Calculated properties

α-quartz SiO$_2$, phosphorus–vacancy complex ($\mathrm{P_{Si}}$–$\mathrm{Vac_{O}}$), charge +1, atom: O with 1 P at 1.56 Å and 1 Si at 1.69 Å, 1.6 Å from the defect
functional: r2SCAN
ground-state Bader charge of O: -1.57 e
shift in the QTAIM atomic charge of O from its value in the defect-free crystal: 0.05 e